Calculated properties

Formula	Symmetry	Functional	Occupied Te 5s band center relative to the Fermi level [eV]	Occupation n_5p per Te atom	Occupied Te 5p band center relative to the Fermi level [eV]	Occupation n_4p per Se atom	Occupied Se 4p band center relative to the Fermi level [eV]
K2UTe2Se	C2/m	r²SCAN+rVV10	-10.39	4.7	-1.93	4.7	-2.55